Simulation summary

When a dilute Cu dopant in D03 Ta3W is calculated with r2SCAN meta-GGA (remark: it replaces Ta), the ΔH_soln (at solute saturation) is 0.65 eV, the ΔV is -4.9 Å³ per solute atom and the strongest impurity–vacancy binding energy (vacancy on a neighbouring site) is 0.49 eV.

When a dilute P dopant in CrB-type SiZr is calculated with r2SCAN meta-GGA (remark: it replaces Si), the ΔH_soln (at solute saturation) is 0.92 eV and the ΔV is -2.5 Å³ per solute atom.

We ran r2SCAN meta-GGA on the (010) surface of MgGaF5 [C2221] (ending in 2 F over Mg) and found that its shift of the outer F atoms toward the vacuum, relative to the slab midplane is -0.08 Å.

When Be on the Si site in AsBePSi [Cc] (in the growth that favours it most) is calculated with r2SCAN with HSE06 band edges (remark: further charges may be stable), the E_f(q = 0, EF = E_VBM) is 1.63 eV, the E_f(q = -1, EF = E_VBM) is 1.89 eV and the E_f(q = -2, EF = E_VBM) is 2.47 eV.